## a-In-Ga-O (cation ratio In:Ga = 1:2), O atom (bonded to 1 In and 2 Ga; 3.76 Å from the defect) at an O vacancy (charge 0; the missing O was bonded to 2 In and 1 Ga; nearest metals Ga at 1.6 Å, In at 1.7 Å, In at 2.7 Å, In at 2.9 Å and Ga at 3.4 Å)
r²SCAN results
remark: not checked against measurements; a learned potential made the glass; with the core hole its sign may differ
O 1s binding energy shift in the initial-state approximation, relative to the O mean in the pristine film: -0.15 eV
change in the atom's initial-state O 1s binding energy on introducing the defect: 0.05 eV

## amorphous Ga-Zn oxide (Ga:Zn = 2:1), O atom (neighbours Ga at 1.83 Å (which has 5 O), Ga at 1.92 Å (4 O), Zn at 1.99 Å (5 O); 2.48 Å from the defect) at interstitial H (charge -1; as H on metal; nearest metals Ga at 1.7 Å, Ga at 1.8 Å, Zn at 2.7 Å, Zn at 3.0 Å and Ga at 3.1 Å)
r²SCAN results
remark: not checked against measurements; a learned potential made the glass; usually not the lowest form at this charge; without the cell's charged background, about 0.2 eV higher per unit of positive charge; with the core hole its sign may differ
O 1s binding energy shift in the initial-state approximation, relative to the O mean in the pristine film: -0.68 eV
change in the atom's initial-state O 1s binding energy on introducing the defect: -1.10 eV

## a-In-Ga-O (cation ratio In:Ga = 2:1), O atom (bonded to 4 In; to 3 In without the defect; 1.92 Å from the defect) at an O vacancy (charge +2; the missing O was bonded to 4 In; nearest metals In at 2.3 Å, In at 2.4 Å, In at 2.5 Å, In at 2.8 Å and In at 3.0 Å)
r²SCAN results
remark: not checked against measurements; a learned potential made the glass; without the cell's charged background, about 0.2 eV higher per unit of positive charge; with the core hole its sign may differ
O 1s binding energy shift in the initial-state approximation, relative to the O mean in the pristine film: 0.72 eV
change in the atom's initial-state O 1s binding energy on introducing the defect: 0.38 eV

## amorphous In-Zn oxide (In:Zn = 5:1), O atom (bonded to 4 In; 3.18 Å from the defect) at an O vacancy (charge +2; the missing O was bonded to 1 In and 2 Zn; nearest metals In at 2.2 Å, Zn at 2.3 Å, Zn at 2.5 Å, In at 3.2 Å and In at 3.7 Å)
r²SCAN results
remark: not checked against measurements; a learned potential made the glass; without the cell's charged background, about 0.2 eV higher per unit of positive charge; with the core hole its sign may differ
O 1s binding energy shift in the initial-state approximation, relative to the O mean in the pristine film: 0.50 eV
change in the atom's initial-state O 1s binding energy on introducing the defect: 0.18 eV

## amorphous InGaZnO_x (In/Ga/Zn molar ratio 5/1/3), O atom (bonded to 2 In and 2 Zn; 3.36 Å from the defect) at an O vacancy with one H 3.7 Å away (charge +1; as H on metal; the missing O was bonded to 3 In and 1 Zn; the metals nearest to the vacant site are Zn at 1.6 Å, In at 2.1 Å, In at 2.6 Å, Zn at 3.0 Å and In at 3.0 Å)
r²SCAN results
remark: not checked against measurements; a learned potential made the glass; without the cell's charged background, about 0.2 eV higher per unit of positive charge; with the core hole its sign may differ
O 1s binding energy shift in the initial-state approximation, relative to the O mean in the pristine film: 0.05 eV
change in the atom's initial-state O 1s binding energy on introducing the defect: -0.02 eV

## amorphous InGaZnO_x (In/Ga/Zn molar ratio 1/3/6), O atom (bonded to 3 Zn; 3.55 Å from the defect) at interstitial H (charge -1; as a hydroxyl; nearest metals Ga at 2.3 Å, Zn at 2.3 Å, Zn at 2.6 Å, Zn at 2.7 Å and Zn at 2.8 Å)
r²SCAN results
remark: not checked against measurements; a learned potential made the glass; metals trap two of the electrons, and in HSE06 such forms are almost never as stable as charge +1; without the cell's charged background, about 0.2 eV higher per unit of positive charge; with the core hole its sign may differ
O 1s binding energy shift in the initial-state approximation, relative to the O mean in the pristine film: -0.61 eV
change in the atom's initial-state O 1s binding energy on introducing the defect: -0.45 eV

## amorphous InGaZnO_x (In/Ga/Zn molar ratio 1/4/1), O atom (bonded to 1 In and 2 Ga; 3.34 Å from the defect) at interstitial H (charge -1; as a hydroxyl; nearest metals Zn at 2.4 Å, Ga at 2.4 Å, Ga at 2.4 Å, Ga at 2.5 Å and Ga at 2.7 Å)
r²SCAN results
remark: not checked against measurements; a learned potential made the glass; metals trap two of the electrons, and in HSE06 such forms are almost never as stable as charge +1; includes a lasting rearrangement of the glass; without the cell's charged background, about 0.2 eV higher per unit of positive charge; with the core hole its sign may differ
O 1s binding energy shift in the initial-state approximation, relative to the O mean in the pristine film: -0.13 eV
change in the atom's initial-state O 1s binding energy on introducing the defect: -0.25 eV

## amorphous Ga2O3, O atom (bonded to 3 Ga; 3.12 Å from the defect) at interstitial H (charge -1; as a hydroxyl; nearest metals Ga at 2.5 Å, Ga at 2.5 Å, Ga at 2.7 Å, Ga at 2.9 Å and Ga at 3.1 Å)
r²SCAN results
remark: not checked against measurements; a learned potential made the glass; metals trap two of the electrons; without the cell's charged background, about 0.2 eV higher per unit of positive charge; with the core hole its sign may differ
O 1s binding energy shift in the initial-state approximation, relative to the O mean in the pristine film: 0.36 eV
change in the atom's initial-state O 1s binding energy on introducing the defect: -0.10 eV

## amorphous In-Zn oxide (In:Zn = 1:2), O atom (bonded to 3 Zn; 3.80 Å from the defect) at interstitial H (charge -1; as a hydroxyl; nearest metals Zn at 2.2 Å, Zn at 2.5 Å, Zn at 2.6 Å, In at 2.8 Å and In at 2.9 Å)
r²SCAN results
remark: not checked against measurements; a learned potential made the glass; it may ionize in a larger cell; metals trap two of the electrons, and in HSE06 such forms are almost never as stable as charge +1; without the cell's charged background, about 0.2 eV higher per unit of positive charge; with the core hole its sign may differ
O 1s binding energy shift in the initial-state approximation, relative to the O mean in the pristine film: -0.51 eV
change in the atom's initial-state O 1s binding energy on introducing the defect: -0.11 eV

## amorphous InGaZnO_x (In/Ga/Zn molar ratio 1/2/1), O atom (bonded to 1 In, 1 Ga and 1 Zn; 2.73 Å from the defect) at an O vacancy holding one H (charge -1; as H on metal; the missing O was bonded to 1 In, 1 Ga and 1 Zn; nearest metals Ga at 1.8 Å, Zn at 2.1 Å, In at 2.6 Å, Zn at 3.0 Å and Ga at 3.2 Å)
r²SCAN results
remark: not checked against measurements; a learned potential made the glass; it may ionize in a larger cell; metals trap two of the electrons, and in HSE06 such forms are almost never as stable as charge +1; without the cell's charged background, about 0.2 eV higher per unit of positive charge; with the core hole its sign may differ
O 1s binding energy shift in the initial-state approximation, relative to the O mean in the pristine film: 0.06 eV
change in the atom's initial-state O 1s binding energy on introducing the defect: 0.10 eV

## amorphous In-Ga-Zn oxide (In:Ga:Zn = 3:1:1), O atom (bonded to 1 In, 1 Ga and 1 Zn; 3.91 Å from the defect) at interstitial H (charge -1; as a hydroxyl; nearest metals Ga at 2.4 Å, Zn at 2.5 Å, In at 2.6 Å, In at 2.8 Å and In at 2.9 Å)
r²SCAN results
remark: not checked against measurements; a learned potential made the glass; it may ionize in a larger cell; metals trap two of the electrons, and in HSE06 such forms are almost never as stable as charge +1; includes a lasting rearrangement of the glass; without the cell's charged background, about 0.2 eV higher per unit of positive charge; with the core hole its sign may differ
O 1s binding energy shift in the initial-state approximation, relative to the O mean in the pristine film: -0.88 eV
change in the atom's initial-state O 1s binding energy on introducing the defect: 0.10 eV

## amorphous InGaZnO_x (In/Ga/Zn molar ratio 3/2/1), O atom (bonded to 2 In and 1 Ga; 2.87 Å from the defect) at interstitial H (charge -1; as H on metal; nearest metals In at 1.9 Å, In at 1.9 Å, Zn at 2.3 Å, In at 2.7 Å and Ga at 3.3 Å)
r²SCAN results
remark: not checked against measurements; a learned potential made the glass; usually not the lowest form at this charge; without the cell's charged background, about 0.2 eV higher per unit of positive charge; with the core hole its sign may differ
O 1s binding energy shift in the initial-state approximation, relative to the O mean in the pristine film: -0.20 eV
change in the atom's initial-state O 1s binding energy on introducing the defect: -0.17 eV